ZnInGaO4 (R3m), Rh-on-In substitution | r2SCAN with HSE06 band edges | q_max (stable charge states) 2 e | lowest stable net charge 0.00 e
freestanding HfO2 membrane with (-101) faces and 8 cation layers, derived from the monoclinic P21/c polymorph, with 1 H2O taken up on each face per 35 Å² cell | one-shot HSE06 on r2SCAN+rVV10 orbitals and geometries (remark: not checked against measurements; sensitive to the arrangement of H; the k-mesh can miss a band edge) | ionization energy averaged over both surfaces 7.74 eV | electron affinity averaged over both surfaces 1.83 eV | theoretical energy gap (counting any surface states) 5.90 eV